DFT results

formula & space group & case & theory & remark & result \\
\hline
Ti5VN3 & Cmmm & O substituting for N (site 4 of 4), 1 in 12 & r²SCAN & - & average DOS within approximately ±0.4 eV of the Fermi level 0.526 states/eV per atom \\
Ti-Nb-Pd compound Ti4Nb3Pd & Pmmm & - & r²SCAN+SOC & - & average DOS within approximately ±0.4 eV of the Fermi level 1.387 states/eV per atom \\
AgGaSe2 & C2/m & - & GGA-PBEsol & - & average DOS within approximately ±0.4 eV of the Fermi level 0.355 states/eV per atom \\
Ru-Co-Rh-Al compound RuCo2Rh3Al6 & Pmm2 & - & r²SCAN & - & average DOS within approximately ±0.4 eV of the Fermi level 0.257 states/eV per atom; arithmetic mean of the Voigt and Reuss shear moduli 129.8 GPa; polycrystalline Young's modulus (Hill) 322.7 GPa; polycrystalline Poisson's ratio ν (Hill average) 0.243; longitudinal sound speed in the polycrystalline material 7.107 km/s; transverse sound velocity vt of the polycrystalline aggregate 4.140 km/s \\
Ta-Ni compound Ta2Ni5 & Ibam & - & DFT-LDA & - & average DOS within approximately ±0.4 eV of the Fermi level 0.849 states/eV per atom \\
Cr3Si-type Mo3Sn & - & Ga on the Mo site, 1 out of 24 & GGA-PBEsol & - & average DOS within approximately ±0.4 eV of the Fermi level 0.590 states/eV per atom \\
ordered Mg0.875Zn0.125 & P3m1 & neutral Zn vacancy defect, cell size N_atoms = 72 & vdW-DF2 & - & average DOS within approximately ±0.4 eV of the Fermi level 0.377 states/eV per atom \\
titanium nickel phosphide (TiNiP) & Pnma & Al on the Ni site, 1 out of 8 & SOGGA11 & - & average DOS within approximately ±0.4 eV of the Fermi level 0.627 states/eV per atom \\
gamma-pentaniobium trisilicide & - & - & HSE12s & doubtful: the average over energy may be far from the value at the Fermi level itself, and can even change the other way & average DOS within approximately ±0.4 eV of the Fermi level 0.538 states/eV per atom \\
molybdenum vanadium telluride (Mo3VTe8) & Pmm2 & - & HSE & - & average DOS within approximately ±0.4 eV of the Fermi level 0.226 states/eV per atom; spin polarisation in the vicinity of the Fermi level -13.84 %; largest single-site spin moment (m_max) 1.691 μ_B \\
ordered LaZnAl0.25In0.75 & Pm & - & GGA-PBEsol & - & average DOS within approximately ±0.4 eV of the Fermi level 0.648 states/eV per atom; arithmetic mean of the Voigt and Reuss shear moduli 37.29 GPa; polycrystalline Young's modulus (Hill) 92.28 GPa; maximum phonon frequency at Γ (simulation cell) 266.2 cm⁻¹; mixing energy relative to LaZnAl and LaZnIn in the C2/m structure 3.621 meV per atom; polycrystalline Poisson's ratio ν (Hill average) 0.237 \\
barium iridium oxide (Ba2IrO4) & I4/mmm & - & r²SCAN+D3(BJ) & - & average DOS within approximately ±0.4 eV of the Fermi level 0.448 states/eV per atom \\